When the (001) surface of NbSn (space group Cmcm) (4.4 Å film) is calculated with DFT-PBEsol, the surface energy per unit area is 1.74 J/m^2. We ran HISS on a (11-20)-oriented surface of Sc4GaC2Bi (space group #187) (film 6.7 angstroms in thickness) (remark: doubtful: it includes the strain energy of another functional's geometry) and found that its surface energy per unit area is 1.41 J/m^2.